First-principles data

formula  system  theory  remark  electric quadrupole coupling constant C_Q of the O-17 nucleus [MHz]
amorphous InGaZnO4 (a-InGaZnO4)  O atom (bonded to 1 In, 2 Ga and 1 Zn; 2.47 Å from the defect) at an O vacancy holding one H (charge -1; as H on metal; the missing O was bonded to 1 In, 1 Ga and 1 Zn; nearest metals In at 1.5 Å, Ga at 1.6 Å, Ga at 2.6 Å, Ga at 3.5 Å and Ga at 3.6 Å)  LAK on r2SCAN geometries  such values missed their lab check; a learned potential made the glass; the structure isn't a minimum in HSE06; metals trap two of the electrons, and in HSE06 such forms are almost never as stable as charge +1  1.84